When tetragonal hafnium platinum germanide (HfPtGe₂) (space group P4/nmm) is calculated with PBEsol, the bulk modulus B_0 is 147 GPa. When rhombohedral LaCo₂Ga intermetallic (space group R-3m) is calculated with PBEsol, the bulk modulus B_0 is 94 GPa.